Simulation summary

| Compound | Symmetry | Functional | Remark | Energy of mixing ΔE_mix (reference states: As2Te3 and P2Te3, both in space group R-3m) [meV per atom] |
|---|---|---|---|---|
| AsPTe3 | No. 10 | HSE12s | doubtful: it includes the strain energy of another functional's geometry | 7.277 |